We ran binary-encounter-Bethe (BEB) theory on Hartree-Fock orbitals with an ωB97M-V threshold on gaseous HfEtCl (name: chloro(ethyl)hafnium) (remark: not checked against measurements; Hartree-Fock's electronic state may differ from DFT's; the spin-orbit correction may lower a closed shell slightly too much) and found that its ⟨σ_ion v⟩ for Maxwellian electrons at kT_e = 2 eV is 1.2e-15 m³/s, its ⟨σ_ion v⟩ for Maxwellian electrons at kT_e = 3 eV is 6.3e-15 m³/s, its ⟨σ_ion v⟩ for Maxwellian electrons at kT_e = 5 eV is 2.9e-14 m³/s and its ⟨σ_ion v⟩ for Maxwellian electrons at kT_e = 10 eV is 1.2e-13 m³/s.